First-principles data

1. 4H-SiC (P63mc), Ta on C's site, 4H polytype, quasi-cubic (k) C site, charge +2, 1 unpaired electron, Ta relaxed off the site, no free-carrier scattering, 1e20 defects/cm³: r2SCAN + T-matrix and Boltzmann transport (remark: this method missed its lab check on dopants that give free carriers; the defect's scattering is probably a little low; leaves out scattering by the defect's spin or reorientation) κ_L (⊥ c, 300 K) 95.3 W/m-K, κ_ph(300 K) along c 90.7 W/m-K
2. ZnInGaO4 (R3m), manganese-on-zinc substitution, ordered model, charge +1, 4 unpaired electrons, no free-carrier scattering, 1e20 defects/cm³, averaged over directions: HSE06 (partly with r2SCAN force constants) + T-matrix and Boltzmann transport (remark: the same calculation in r2SCAN missed its lab check on dopants that give free carriers; the defect's scattering is probably a little low; leaves out scattering by the defect's spin or reorientation; the real, disordered material conducts heat much less well) κ_ph at 300 K for a 20 nm phonon-boundary scattering length 5.37 W/m-K, κ_ph at 300 K for a 100 nm phonon-boundary scattering length 9.43 W/m-K, κ_ph at 300 K for a 1000 nm phonon-boundary scattering length 15.8 W/m-K
3. diamond (C), gadolinium on a lattice site, neutral, 1 unpaired electron, 1e20 defects/cm³: r2SCAN + T-matrix and Boltzmann transport (remark: this method missed its lab check; leaves out scattering by the defect's spin or reorientation; the force constants are rough; its structure depends on the supercell's size) LTC at 300 K with the defect modelled solely by its mass difference ΔM 503 W/m-K, lattice thermal conductivity at 300 K with defect scattering from force-constant changes only 410 W/m-K
4. c-In2O3, lithium-on-indium substitution, C2-symmetric In site, charge +1, 1 unpaired electron, no free-carrier scattering: PBEsol (partly with r2SCAN force constants) + T-matrix and Boltzmann transport (remark: the same calculation in r2SCAN missed its lab check on dopants that give free carriers; the defect's scattering is probably a little low; leaves out scattering by the defect's spin or reorientation) lattice thermal conductivity κ_L (300 K, 1e17 defects/cm³) 12.8 W/m-K, κ_L at 300 K with 1 × 10¹⁸ defects/cm³ 12.7 W/m-K, κ_L at 300 K with 1 × 10¹⁹ defects/cm³ 12.1 W/m-K, lattice contribution to the thermal conductivity at 300 K with 1 × 10²⁰ defects per cm³ 8.98 W/m-K
5. rutile SnO2, phosphorus-on-oxygen substitution, charge +3, P relaxed off the site, like an interstitial beside a vacancy, no free-carrier scattering, 1e20 defects/cm³, averaged over directions: PBEsol (partly with r2SCAN force constants) + T-matrix and Boltzmann transport (remark: the same calculation in r2SCAN missed its lab check on dopants that give free carriers; the defect's scattering is probably a little low) lattice thermal conductivity at 300 K with defect scattering from force-constant changes only 17.0 W/m-K